| Compound | Symmetry | Method | Remark | Formation enthalpy [eV per atom] | lab value |
|---|---|---|---|---|---|
| K2TaNbO6 | Imm2 | mBEEF | doubtful: it includes the strain energy of another functional's geometry | -2.82 | - |
| cubic zirconium nitride | - | LDA | - | -2.20 | formation enthalpy -365.3 kJ/mol (fcc metal lattice, 298 K) |
| RhC4N2H4Br2 | Cmmm | HSE06 | doubtful: it includes the strain energy of another functional's geometry | -0.18 | - |
| Cs2LiRhF6 | Fm-3m | MS2 | - | -2.35 | - |
| SnWS4 | R3m | r2SCAN+rVV10 | - | -0.64 | - |
| HgGe2SnTe4 | Cmmm | PET-OMat-S (machine-learned potential) | - | -0.10 | - |
| Rb2Sn2PBi | P3m1 | PBEsol+D3(BJ) | - | -0.29 | - |
| PdAuSn4 | P4/mmm | PET-OMat-S (machine-learned potential) | - | -0.25 | - |
| InAlPBi | P3m1 | AM05 | - | 0.02 | - |
| Sr2RuPbO6 | P4/mmm | PBEsol | - | -1.74 | - |
| Ru3PtNi2 | P3m1 | SevenNet-l3i5 (machine-learned potential) | - | 0.07 | - |
| Cu2HgPbS4 | I-42m | PET-MAD-S 1.6 (machine-learned potential) | - | -0.31 | - |